Simulation summary

| crystal | space group | case | functional | remark | result |
|---|---|---|---|---|---|
| rutile SnO2 | No. 136 | Zn in an interstitial position (Zn_i), chemical potentials referenced to the elemental phases | HSE06 hybrid DFT | a lower state may be missing; not checked against measurements | defect formation energy at mid-gap -0.97 eV; energetically most favorable charge state, Fermi level halfway between VBM and CBM 2 e; defect formation energy of the +2 charge state for EF at the valence band edge -3.84 eV |
| HfZrO4 | Pc | W on Hf's site, net spin 3 μB at charge -1 and 2 μB at charge -2 | r2SCAN meta-GGA | one charge is never the lowest (negative U); from an extrapolated curve; such values missed their lab check | Franck–Condon relaxation energy in charge state -2 after a vertical transition from charge state -1 1.02 eV; Huang–Rhys factor for lattice relaxation after the charge-state change -1 → -2, evaluated in charge state -2 37 |
| gaseous B(O)Me | - | name: methyloxoboron | CCSD(T)//ωB97X-D3(BJ) | not checked against measurements | vertical ionization potential 12.73 eV; adiabatic ionisation potential (AIP) 12.21 eV |
| wurtzite ZnO | - | missing Zn atom neighboring Ga at the Zn position (v_Zn–Ga_Zn), charge +1, spin 1, about Cs symmetry, nucleus: Ga with 4 O at 1.81 to 1.90 Å, part of the defect, 4.77 Å from the atom with the most spin | PBEsol on HSE06 geometries | - | ⁶⁹Ga quadrupole coupling constant -19.8 MHz; net spin within the atom's Voronoi cell 0.000 electrons |
| gaseous NbF5(AsH3) | - | name: (arsine)pentafluoroniobium | ωB97X-D3(BJ) | - | shortest centre–ligand Nb–F bond distance 1.839 Å; center-to-ligand d_max(Nb–F) 1.873 Å; Nb–As distance 2.830 Å; smallest angle subtended at niobium by its arsenic and fluorine neighbours 79 degrees; maximum bond angle θ(As-Nb-F) 179 degrees; narrowest F–Nb–F angle 88 degrees |
| polar o-ZrO2 with 3.12% of the cations replaced by Zn and 1.56% of the O sites left vacant as compensation | - | (001)-oriented film, ε = -2% (biaxial), one Zr31ZnO63 special quasirandom structure, monodomain, x1 along the long cell axis, x3 along P referenced to fluorite | r2SCAN meta-GGA | not checked against measurements | stress-form piezoelectric constant (e31) -1.04 C m⁻²; stress-form piezoelectric constant (e32) -2.12 C m⁻²; stress-form piezoelectric constant (e15) -0.09 C m⁻²; stress-form piezoelectric constant (e24) 0.80 C m⁻² |
| gaseous SiOBr2 | - | name: dibromooxosilicon | B2GP-PLYP-D3(BJ)//ωB97X-D3(BJ) | not checked against measurements | vertical electron affinity 0.58 eV; electron affinity E(optimized neutral) − E(optimized anion) 1.96 eV; vertical photodetachment energy of the anion 3.11 eV |
| cyclopentadiene dehydrogenation (CpH* → (Cp)* + H*) on Ir(211) | - | - | rev-vdW-DF2 | - | C-H bond length in the transition state (breaking bond) 1.46 Å; transition-state imaginary-mode wavenumber with immobile slab atoms, sign dropped 663 cm^-1; net Bader charge of the adsorbate at the transition state -0.07 e; zero-point energy contribution to the forward activation barrier -0.14 eV |